First-principles data

hexagonal HfTaNi₆ in P6̄m2, no. 187
functional: r2SCAN meta-GGA
bulk modulus: 223 GPa

trigonal Cu₆I₅Cl in P3m1, no. 156
functional: r2SCAN+rVV10
volume: 25.0 Å³/atom

monoclinic YZr₃F₁₅ in C2/c, no. 15
functional: r2SCAN meta-GGA
electron density of states mass: 7.7 m_e
effective density of conduction states at 300 K: 5.4e+20 per cm³
distance to the next conduction band: 0.00 eV
hole mass: 19 m_e
hole density of states mass: 15 m_e
effective density of valence states at 300 K: 1.5e+21 per cm³

monoclinic HgBF₄ in C2/m, no. 12
functional: r2SCAN+rVV10
mean electron mass: 0.96 m_e

monoclinic Y₈RuZn₂ in C2/m, no. 12
functional: r2SCAN meta-GGA
resistivity times mean free path along worst axis: 45.3 ×10⁻¹⁶ Ω m²
spin polarisation of current: 18 %

orthorhombic Mg₈Ag₂In in Imm2, no. 44
functional: r2SCAN meta-GGA
volume: 21.1 Å³/atom

trigonal Sr₃Al₂NpO₉ in P3̄m1, no. 164
functional: r2SCAN meta-GGA
distance to the next valence band of its spin: 0.06 eV

Ti2FeSb in P21/m
functional: r2SCAN meta-GGA
volume: 16.6 Å³/atom

tetragonal Ca₅AuPb₄ in P4/mmm, no. 123
functional: r2SCAN meta-GGA
permittivity at 633 nm (ε1): -8.7
permittivity at 633 nm (ε2): 8.0

tetragonal Ba₂PdAu₄Ge₃ in P4̄m2, no. 115
functional: r2SCAN meta-GGA
mean Bader basin volume (Ba): 25.0 Å³
mean Bader basin volume (Pd): 20.3 Å³
mean Bader basin volume (Au): 24.8 Å³
mean Bader basin volume (Ge): 19.1 Å³

monoclinic Rb₃NdAc₂S₆ in C2/m, no. 12
functional: r2SCAN+rVV10
electrons per atom (filled shells, S 3p): 4.9
band centre from the valence band top (filled shells, S 3p): -0.90 eV

CrNi3As4 in P2/m
functional: r2SCAN meta-GGA
log moment slope with log volume: 1.39
hydrostatic bulk modulus: 129 GPa

cubic Ra₄Au in Pm3̄m, no. 221
functional: r2SCAN meta-GGA
energy of formation: -0.32 eV/atom

monoclinic La₂In₃Si₂ in C2/m, no. 12
functional: r2SCAN meta-GGA
states at the Fermi level per eV per atom of its element (La 5d): 0.47
states at the Fermi level per eV per atom of its element (La 4f): 0.082
states at the Fermi level per eV per atom of its element (In 5s): 0.061
states at the Fermi level per eV per atom of its element (In 5p): 0.22
states at the Fermi level per eV per atom of its element (Si 3p): 0.17

K3InF6 in Pn-3
functional: r2SCAN meta-GGA
mean Bader basin volume (K): 20.5 Å³
mean Bader basin volume (In): 11.1 Å³
mean Bader basin volume (F): 17.9 Å³

low-temperature Ni₃Sn₂
functional: r2SCAN meta-GGA
nearest neighbours (Ni–Sn): 2.48 Å
nearest neighbours (Ni–Ni): 2.54 Å

La2MgS3 in P-3m1
functional: r2SCAN meta-GGA
wavelength (dip in reflectance): 500 nm
reflectance (dip in reflectance): 10 %

cubic NaPt₃O₄ in Pm3̄n, no. 223
functional: r2SCAN meta-GGA
states at the Fermi level: 0.13 per eV per atom

cubic LaAu₃ in Fm3̄m, no. 225
functional: r2SCAN meta-GGA
states at Fermi level with spin-orbit coupling: 0.27 per eV per atom

cubic Ra₂MgNpO₆ in Fm3̄m, no. 225
functional: r2SCAN meta-GGA
sizes of spin moments (with spin-orbit coupling, Np): 0.95 μB

rhombohedral MgIn₂Se₂S₂ in R3̄m, no. 166
functional: r2SCAN+rVV10
electrons per atom (filled shells, In 5s): 1.0
band centre from the valence band top (filled shells, In 5s): -5.97 eV
electrons per atom (filled shells, In 5p): 1.6
electrons per atom (filled shells, Se 4p): 4.5
band centre from the valence band top (filled shells, Se 4p): -2.33 eV
electrons per atom (filled shells, S 3p): 5.1

trigonal SrMgIrO₆ in P312, no. 149
functional: r2SCAN meta-GGA
sizes of spin moments (with spin-orbit coupling, Ir): 0.31 μB
net spin moment (with spin-orbit coupling): 0.79 μB per formula unit

RbPbTaS4 in P21/m
functional: r2SCAN+rVV10
mean electron mass: 2.10 m_e

cubic Ti₃CuN in Pm3̄m, no. 221
functional: r2SCAN meta-GGA
energy of formation: -0.89 eV/atom

rhombohedral Ba₂Mg₃Ag in R3̄m, no. 166
functional: r2SCAN meta-GGA
states at the Fermi level: 0.93 per eV per atom

triclinic C₁₉H₃₁ClN₂O in P1, no. 1
functional: HSE06 hybrid DFT
theoretical band gap: 5.70 eV

ScPd2Si in Pnma
functional: r2SCAN meta-GGA
energy of formation: -0.95 eV/atom

monoclinic CuCrP₂S₆ in P2₁/c, no. 14
functional: r2SCAN+rVV10
gap slope with pressure: 34.3 meV/GPa
theoretical gap slope with log volume: -1.02 eV
theoretical least direct gap slope with log volume: -0.89 eV
log moment slope with log volume: 0.17
hydrostatic bulk modulus: 29.8 GPa

KNi2P2 in C2/m
functional: r2SCAN meta-GGA
states at the Fermi level: 0.28 per eV per atom

triclinic Cu₃NpCl₈ in P1̄, no. 2
functional: HSE06 hybrid DFT
theoretical least direct gap: 0.14 eV

double perovskite Sr₂CaIrO₆
functional: HSE06 hybrid DFT
theoretical band gap: 1.81 eV

monoclinic CaPtZn₁₁ in C2/m, no. 12
functional: r2SCAN meta-GGA
states at the Fermi level per eV per atom of its element (Ca 3d): 0.70
states at the Fermi level per eV per atom of its element (Pt 5d): 0.22
states at the Fermi level per eV per atom of its element (Zn 3d): 0.007